DFT results

Compound, System, Method, Remark, Core-level C 1s binding-energy shift (relative to C bonded to 2 C in gaseous hexyne) [eV]
α-cristobalite SiO2(101) slab terminated by 2.4 Me3SiO and 2.4 OH groups per nm² of surface, "C atom (in C6H10; bonded to 2 C, and to C of the surface) of reacted 3-hexyne (turned into C7H13 (with CH3 from the slab, on Si)), coverage 0.61 per nm²", PBEsol ΔSCF on r2SCAN+rVV10 geometries, not checked against measurements; one of several forms of this termination; other products may be lower, -0.76